According to r2SCAN on HSE06 geometries, P on N's site next to interstitial Be in wurtzite GaN (space group P63mc) (charge +1, spin 1/2, about Cs symmetry, nucleus: Ga with 4 N at 1.93 to 1.97 Å, 3.88 Å from the atom with the most spin) (remark: this charge is never the stable one) has a quadrupole coupling eQVzz/h of ⁶⁹Ga of 9.19 MHz and a net spin on the atom (in its Voronoi cell) of 0.006 electrons.